Simulation summary

| compound | case | method | remark | segregation energy at the most favourable site relative to the corresponding bulk CoSi2 site, negative if bound [eV] |
|---|---|---|---|---|
| Mn-for-Si substitution at the Σ3 (112)[1-10] STGB of fluorite-structured CoSi2 | 0.96 solute atoms per nm² | DFT (PBEsol) | not checked against measurements | -0.63 |